First-principles data

With r2SCAN, we obtain for an H atom (of a hydroxyl; nearest O at 0.985 and 1.81 Å; its O has In at 2.11 Å (which has 5 O), Zn at 2.12 Å (4 O), Zn at 2.42 Å (5 O)) at interstitial H (charge -1; as a hydroxyl; nearest metals Zn at 2.3 Å, Ga at 2.5 Å, In at 2.5 Å, Zn at 2.7 Å and Ga at 2.8 Å) in a-InGaZnO (In:Ga:Zn = 4:1:1) (remark: such values missed their lab check, which had only other elements; a learned potential made the glass; it may ionize in a larger cell; metals trap two of the electrons, and in HSE06 such forms are almost never as stable as charge +1) a quadrupole coupling C_Q of ²H of 0.228 MHz and a field-gradient asymmetry η of 0.06.

Calculations on Hf(OMe)4 adsorbed on amorphous SiO2 with 4.1 Si-CH3 per nm² (molecular adsorbate, areal density 0.69 nm⁻²) with HSE06-D3//r2SCAN+rVV10 (remark: not checked against measurements; one small patch, and a learned potential made the glass; counts from the monomer, though the vapour can be largely dimers) yield an adsorption energy (negative if bound) of -0.92 eV.

Calculations on the reaction PH2* → PH* + H* (decomposition of an adsorbed fragment; the group's H moves to a surface Si atom that is three or more bonds from its site, and its P atom bonds to a surface Si atom that is two bonds from its site) at the two atoms of one dimer (Si-PH2 and Si-H) on otherwise clean Si(001)-2×1, with one C atom just under the site (2.36 nm² cell) with r2SCAN+rVV10 (remark: this method missed its lab check on barriers) yield an activation barrier (from an intermediate) of 0.81 eV and a reverse barrier of 2.07 eV.

With r2SCAN+rVV10, we obtain for the (112) surface of tetragonal (P42/nmc) Hf0.5Zr0.5O2 (indexed on the primitive cell, with water at a chemical potential of -1.5 eV from a free molecule's energy at 0 K, lowest termination found) (remark: not checked against measurements) a water coverage of 2.7 H2O per nm².

Calculations on the reaction 2 Zn(C2H5)2(g) + MoO2F2(g) → Mo(s) + 2 Zn(C2H5)F(g) + C2H4(g) + 2 CO(g) + 3 H2(g) with CCSD(T) with measured sublimation enthalpies yield a reaction enthalpy at 298 K of 1.96 eV.

With RPBE-D3//r2SCAN+rVV10, we obtain for NH₃ adsorbed at the bare (11̄02) face of α-Al₂O₃ (molecular adsorbate, areal density 0.82 nm⁻²) an adsorption energy (negative if bound) of -1.56 eV.

Calculations on the reaction Ta(N(CH3)2)3(NH2)* + H* → Ta(N(CH3)2)2(NH2)* + HN(CH3)2* on N-terminated ε-TaN(10-11) with RPBE//rev-vdW-DF2 (remark: this method puts whole depositions too far uphill) yield a reaction energy (each species adsorbed separately) of -0.21 eV.

Calculations on the Ti_Hf defect in polar orthorhombic HfO₂ in Pca2₁, orthorhombic (minimum-energy configuration at every charge state) with r2SCAN (remark: the supercell may bias an open shell's anisotropy; not checked against measurements) yield a slope of the formation energy with tensile biaxial strain in the (001) plane (charge -2, Fermi level at the valence band top) of -40 meV/% and a slope of the formation energy with tensile strain under uniaxial stress along [100] (charge -2, Fermi level at the valence band top) of 32 meV/%.

Calculations on the aqueous-phase hydrolysis of the Ge-O linkage by H₃O⁺ in the Ge(OH)₃-OGeH₃ cluster representing GeO₂ (associative pathway, 3 additional explicit waters, etchant concentration 1 mol/L) with r2SCAN-D4/SMD//B3LYP-D4 (remark: this method missed its lab check; probably too high, as the hydronium must stay beside the bond) yield a Gibbs energy barrier at 25 °C (largest rise from the reactants or any minimum reached first) of 45.3 kJ/mol and a log10 of the Eyring rate per bond in s⁻¹ (25 °C, 1 mol/L of etchant) of 4.9.

With r2SCAN+rVV10, we obtain for polar orthorhombic (Pca21) ZrO2 with Pb on 3.12% of the cation sites and compensating vacancies on 1.56% of the O sites (stress-free, one quasi-random Zr31PbO63 cell) a mean Born effective charge of Pb of 3.40 e, a mean Born effective charge of Zr of 5.38 e and a mean Born effective charge of O of -2.70 e.

Calculations on substitutional F at the O site in a-InGaZnO with In:Ga:Zn = 1:1:2 (O site originally coordinated by two Ga at 1.86 and 1.88 Å and one Zn at 1.99 Å) with HSE06 (remark: a learned potential made the glass; not checked against measurements; one site in one model) yield a reaction energy of filling the O vacancy (negative if favourable) (from ½F2, charge 0 when empty and +1 when filled, Fermi level at the conduction band minimum) of -4.44 eV and a reaction energy of filling the O vacancy (negative if favourable) (from ½F2, charge +2 when empty and +1 when filled, Fermi level at the conduction band minimum) of -5.12 eV.

Calculations on the initial uptake of tetrakis(dimethylamido)hafnium after the inhibitor acetylacetone (enol) (100 Pa; a full layer wherever it stays) on amorphous WO3 with 4.1 OH per nm² (a model of tungsten's native oxide) versus amorphous HfO2 with 6.7 OH per nm² (precursor at 10 Pa) with transition-state theory on optB88-vdW//r2SCAN+rVV10 (no better than guessing on published processes) (remark: r2SCAN+rVV10 missed its lab check on sticking probabilities; first steps on ideal surfaces, not a film's selectivity; one patch of a glass that a learned potential made; the limits are for a further step that takes 1 s or no time; this approach missed its lab check on selectivity; uptake on HfO2 may be too low; uptake on oxidised W is rough) yield a lower limit of log10 of the uptake rate on oxidised W over that on HfO2 (150 °C) of 12.4, a lower limit of log10 of the uptake rate on oxidised W over that on HfO2 (250 °C) of 12.0, a lower limit of log10 of the uptake rate on oxidised W over that on HfO2 (350 °C) of 11.8, a upper limit of log10 of the uptake rate on oxidised W over that on HfO2 (150 °C) of 18.5, a upper limit of log10 of the uptake rate on oxidised W over that on HfO2 (250 °C) of 19.7 and a upper limit of log10 of the uptake rate on oxidised W over that on HfO2 (350 °C) of 18.9.

Calculations on the Fᵢ–Cᵢ pair in diamond cubic Si in Fd3̄m, cubic (charge 0, spin 1/2, about Cs symmetry, nucleus: Si with 4 Si at 2.30 to 2.37 Å, 3.4 Å from the atom with the most spin, mean of 2 alike) with HSE06 (remark: sensitive to the k-mesh; the isotropic part lacks core polarization) yield an isotropic ²⁹Si hyperfine coupling a of -38.7 MHz and an axial ²⁹Si hyperfine coupling b (A∥ = a + 2b) of -6.49 MHz.

With detailed balance with unit sticking on optB88-vdW//rev-vdW-DF2, we obtain for the cyclic adsorbate CH(SiH₃)CHCHCHCH on the Si termination of hexagonal MoSi₂(101̄1) (remark: the same calculation in rev-vdW-DF2 missed its lab check on binding energies) a log10 of the desorption rate constant in s⁻¹ (200 °C) of 5.7, a log10 of the desorption rate constant in s⁻¹ (300 °C) of 7.8 and a log10 of the desorption rate constant in s⁻¹ (400 °C) of 9.3.

Calculations on H at the Σ3 symmetric tilt boundary with (112) boundary plane and [11̄0] tilt axis in fcc Al (1 solute atom per 0.78 nm²) with r2SCAN (remark: not checked against measurements) yield a free-surface segregation energy from an interstitial site in bulk Al (negative if bound) (solute left where the cleavage finds it) of -0.74 eV.

With r2SCAN+rVV10, we obtain for the band of the antisymmetric deformation of CH3 bonded to Si (6 modes per cell) at the reacting site after the step O-H* + SiMe3(NMe2) → O-SiMe3* + HNMe2 on Ge(100)-(2×1) with 0.5 ML OH and 0.5 ML H (one of each on every dimer, OH all on one side of the row) (simulation cell of 1.3 nm²) (remark: the product may have lower forms) a harmonic wavenumber (intensity-weighted mean) of 1439 cm-1 and a harmonic wavenumber with D in place of H of 1039 cm-1.

With CCSD(T)//PBE0-D3(BJ), we obtain for the gas-phase reaction Si(tBu)(NMe2)3 → Si(NMe2)3 + tBu a bond dissociation enthalpy at 298 K of 337.3 kJ/mol.

Calculations on the gas-phase reaction Cu(hfac)2(SMe2) → Cu(hfac)2 + Me2S (hfac: hexafluoroacetylacetonato) with a collision-limit estimate on ωB97M-V//PBE0-D3(BJ) (remark: not checked against measurements) yield a log10 of an upper bound on the high-pressure rate constant in s⁻¹ (200 °C) of 11.6 and a log10 of an upper bound on the high-pressure rate constant in s⁻¹ (300 °C) of 12.7.

With optB88-vdW//rev-vdW-DF2, we obtain for adsorbed Al(CH₃CH(CH₃)O)(CH₃)₂ on γ-TiAl(110) with Al termination (remark: the same calculation in rev-vdW-DF2 missed its lab check on binding energies) a harmonic free energy of adsorption at 10 Pa (200 °C) of -0.41 eV, a harmonic free energy of adsorption at 10 Pa (300 °C) of -0.10 eV and a harmonic free energy of adsorption at 10 Pa (400 °C) of 0.21 eV.

Calculations on an O atom (bonded to 1 In, 1 Ga and 1 Zn; to 2 In, 1 Ga and 1 Zn without the defect; 3.84 Å from the defect) at an O vacancy holding two H (charge 0; as two H on metals; the missing O was bonded to 2 Ga and 1 Zn; nearest metals Zn at 1.8 Å, Ga at 2.0 Å, Ga at 2.2 Å, In at 3.6 Å and Zn at 3.7 Å) in a-InGaZnO₄ model prepared by cooling at 270 K/ps with HSE06 on r2SCAN geometries (remark: such values missed their lab check; a learned potential made the glass; includes a lasting rearrangement of the glass; the sign means little, as η is near 1) yield a quadrupole coupling C_Q of ¹⁷O of -2.80 MHz.

With LDA, we obtain for Co-doped, O-deficient tetragonal HfO₂ (P42/nmc) with Co on 3.12% of cation sites and compensating vacancies on 1.56% of O sites (no applied stress, one SQS realization with cell contents Hf₃₁CoO₆₃) (remark: not checked against measurements; the cell is held, and may deform if free) a mean optical permittivity of 5.24.

With ωB97M-V//ωB97X-D3(BJ), we obtain for the gas-phase reaction Ga(CH₃)₃ + H₂O₂ → Ga(CH₃)₂(OOH) + CH₄ (remark: this method missed its lab check on activation energies) an activation enthalpy at 298 K (from separated reactants, singlet path) of 32.4 kJ/mol.

Calculations on cleavage of the SnCl₂(O₂CH)–Cl bond in gas-phase SnCl₃(O₂CH) with B2GP-PLYP-D3(BJ)//ωB97X-D3(BJ) (remark: not checked against measurements) yield a bond dissociation energy at 0 K of 3.45 eV.

Calculations on the recoil ejection of S from the surface of monolayer WS₂ (kick 25° from the outward normal at a random open azimuth to the S atom, which has 3 S-W bonds to the surface and is outermost, 1.39 nm² cell at 0 K) with r2SCAN molecular dynamics (remark: not checked against measurements) yield an outward kinetic energy left to the S once it has escaped (estimated after a recoil of 6.614 eV) of 0.01 eV, an outward kinetic energy left to the S once it has escaped (estimated after a recoil of 6.978 eV) of 0.34 eV and an outward kinetic energy left to the S once it has escaped (estimated after a recoil of 10.02 eV) of 2.85 eV.

With HSE06 on r2SCAN geometries, we obtain for As-site-doped InAs (F-43m) with 5.6×10²⁰ Si atoms per cm³ (3.12% of that sublattice) (ordered neutral dopants, r2SCAN+rVV10 lattice parameters of the pristine host, spin-orbit coupling neglected) (remark: not checked against measurements) a dopant scattering potential for holes (rms matrix element times cell volume, between states 0.52 Å⁻¹ apart and 0.24 eV from the band edge) of 74 eV Å³.

Calculations on the initial uptake of bis(tert-butylimido)bis(dimethylamido)molybdenum after the inhibitor aniline (100 Pa; a layer with a one-molecule gap in each cell wherever it stays) on clean Mo(110) vs. amorphous SiO₂ with 4.1 OH/nm² (p_precursor = 10 Pa) with transition-state theory on optB88-vdW//r2SCAN+rVV10 (no better than guessing on published processes) (remark: r2SCAN+rVV10 missed its lab check on sticking probabilities; first steps on ideal surfaces, not a film's selectivity; one patch of a glass that a learned potential made; the slab has a lower form; this approach missed its lab check on selectivity; uptake on Mo(110) is rough; uptake on SiO2 may be too high) yield a log10 of the uptake rate on Mo(110) over that on SiO2 (150 °C) of -0.8.

Calculations on thermal ALD of RuSi on Ru/Si-terminated CsCl-type RuSi(110) from Ru(chd)(CO)3, then Si3H8 (doses: 10 Pa for 2 s then 100 Pa for 10 s, with 5 s purges, chd: 1,3-cyclohexadiene) with a mean-field microkinetic model on optB88-vdW//rev-vdW-DF2 (worse than guessing on published processes) (remark: this model missed its lab check; growth from the precursor alone may be false; the model has no sink for the precursor's carbon, so any that stays limits growth; unlimited, CVD-like growth from an endless supply of gas, off the film's composition, with solid C favoured) yield a net Ru growth per cycle (400 °C) of 5.0 atoms/nm² and a net Si growth per cycle (400 °C) of 7.4 atoms/nm².

With r2SCAN+rVV10, we obtain for a shorted MIM structure with TiC(001) plates and a (001)-oriented P4mm KNbO₃ insulator (17 cation planes thick, ending in KO, rock-salt TiC strained to fit the film, abrupt single-domain model, planes counted from the interface that the polarization points away from) (remark: not checked against measurements; the electrode is strained by up to 8.1%) a density of states at the Fermi level in cation plane 1 of 0.0013 per eV per cation, a density of states at the Fermi level in cation plane 2 of 0.0014 per eV per cation, a density of states at the Fermi level in cation plane 3 of 3.8e-05 per eV per cation, a density of states at the Fermi level in cation plane 4 of 0.0024 per eV per cation, a density of states at the Fermi level in cation plane 5 of 8.5e-05 per eV per cation and a density of states at the Fermi level in cation plane 6 of 0.010 per eV per cation.

Calculations on the Cu_Zn defect in B4 ZnO with HSE06 (remark: this method missed its lab check on levels) yield a zero phonon line (electron capture at charge +1) of 2.34 eV, a relaxation energy (electron capture at charge +1) of 0.72 eV, a mean phonon energy (electron capture at charge +1) of 68 meV, a lower bound on the Huang Rhys factor (electron capture at charge +1) of 10.7, a classical barrier to nonradiative capture (electron capture at charge +1) of 0.91 eV and an emission peak if radiative (electron capture at charge +1) of 1.62 eV.

Calculations on the gas-phase electron-impact dissociative ionization e + SiH₂ClBr → SiHClBr⁺ + H + 2e with CCSD(T)//ωB97X-D3(BJ) (remark: not checked against measurements) yield a thermochemical threshold energy at 0 K of 11.56 eV.

Calculations on the Be_C defect in cubic diamond (C) (net spin moment: 1 μB for charge -1, 0 μB for charge -2) with r2SCAN (remark: such values missed their lab check) yield an emission width at 0 K (electron capture at charge -1) of 0.46 eV.

With harmonic transition-state theory on optB88-vdW//rev-vdW-DF2, we obtain for Mo(NH)Cl₂* + H* → Mo(NH)Cl* + HCl* on the Mo/N-terminated β-Mo₂N(001) surface (remark: the same calculation in rev-vdW-DF2 missed its lab check on barriers; the saddle is only one stage's, and another may be higher; DFT didn't follow the whole path) a log10 of the forward rate constant in s⁻¹ (200 °C, per site at unit coverages) of -12.8, a log10 of the forward rate constant in s⁻¹ (300 °C, per site at unit coverages) of -8.3, a log10 of the forward rate constant in s⁻¹ (400 °C, per site at unit coverages) of -5.1 and a log10 of the backward rate constant in s⁻¹ (300 °C, per site at unit coverages) of 4.9.